Calculated properties

According to r2SCAN, a v_S⁰ center (next to 1 Mo and 2 V) in a sheet of MoVS₄ (36 atoms per supercell) has a height between the outermost atoms of 3.115 Å, a mean outward shift of the defect site's first shell of neighbours of 0.191 Å and a largest shift of a host atom of 0.517 Å. At the r2SCAN level, a V_S⁰ center (site 5 of 8) in a sheet of HfNbSn₂S₈ (36 atoms per supercell) shows a height between the outermost atoms of 3.284 Å, a mean outward shift of the defect site's first shell of neighbours of 0.366 Å and a largest shift of a host atom of 0.408 Å. At the HSE06 level, Se substituting for Te in a sheet of GeTe (6.25% Se) shows a height between the outermost atoms of 1.578 Å, a mean distance from the doped site to its 3 nearest neighbours of 2.556 Å and a change in area per atom of -0.802 %. According to HSE06, a V_O⁰ center (site 4 of 6) in a sheet of HBiSe₂O₆ (30 atoms per supercell) has a height between the outermost atoms of 4.999 Å, a mean outward shift of the defect site's first shell of neighbours of -0.399 Å and a largest shift of a host atom of 0.642 Å. According to r2SCAN, a neutral In vacancy in a sheet of InTe (36-atom cell) has a height between the outermost atoms of 5.734 Å, a mean outward shift of the defect site's first shell of neighbours of -0.767 Å and a largest shift of a host atom of 1.354 Å. According to r2SCAN, a neutral Te vacancy in a sheet of ZrSeTe (48-atom cell) has a height between the outermost atoms of 3.489 Å, a mean outward shift of the defect site's first shell of neighbours of 0.377 Å and a largest shift of a host atom of 0.380 Å. According to HSE06, a neutral S vacancy (site 1 of 4) in a sheet of Hf3PtS8 (36-atom cell) has a height between the outermost atoms of 3.075 Å, a mean outward shift of the defect site's first shell of neighbours of 0.110 Å and a largest shift of a host atom of 0.249 Å. At the r2SCAN level, Ta substituting for Mo (site 3 of 3) in a sheet of W2Mo3Se10 (16.7% Ta) shows a height between the outermost atoms of 3.356 Å, a mean distance from the doped site to its 6 nearest neighbours of 2.570 Å and a change in area per atom of 0.901 %. According to HSE06, Pb substituting for Sn (next to 4 S and 2 Se) in a sheet of HfSn2S3Se3 (10% Pb) has a height between the outermost atoms of 3.155 Å, a mean distance from the doped site to its 6 nearest neighbours of 2.715 Å and a change in area per atom of 0.458 %. At the PBEsol level, a (11-20)-cut slab of KPtF₆ (approx. thickness 7 Å, H instead of the outermost F) shows a height between the outermost atoms of 7.689 Å and a distance from a replaced site to the nearest atom of the rest of the film of 1.545 Å. According to HSE06+D3, a sheet of LaHBr2 (P63/mmc) (3 layers) has a height between the outermost atoms of 18.25 Å and a mean spacing of the layers of 7.181 Å. At the HSE06 level, a neutral P vacancy (site 4 of 5) in a sheet of AsP5 (30-atom cell) shows a height between the outermost atoms of 3.143 Å, a mean outward shift of the defect site's first shell of neighbours of 0.019 Å and a largest shift of a host atom of 0.424 Å. At the r2SCAN level, a V_Bi⁰ center (next to 2 Se and 4 Te) in a sheet of Bi₄Sb₂SeTe₈ (30 atoms per supercell) (remark: doubtful: the cell, or its vacuum, may be too small for this result) shows a height between the outermost atoms of 7.733 Å, a mean outward shift of the defect site's first shell of neighbours of 0.248 Å and a largest shift of a host atom of 0.915 Å. According to HSE06, a neutral S vacancy (site 1 of 2) in a sheet of Pt2SSe3 (36-atom cell) has a height between the outermost atoms of 2.783 Å, a mean outward shift of the defect site's first shell of neighbours of -0.007 Å and a largest shift of a host atom of 0.055 Å. At the r2SCAN level, a V_Mo⁰ center (next to 6 Se) in a sheet of NbMo₂Se₄Te₂ (27 atoms per supercell) shows a height between the outermost atoms of 3.907 Å, a mean outward shift of the defect site's first shell of neighbours of 0.017 Å and a largest shift of a host atom of 0.147 Å. According to r2SCAN, a Pb_Sb center in a sheet of Sb₂Te₃ (Pb doping level: 25%) has a height between the outermost atoms of 7.686 Å, a mean distance from the doped site to its 6 nearest neighbours of 3.226 Å and a change in area per atom of -0.910 %.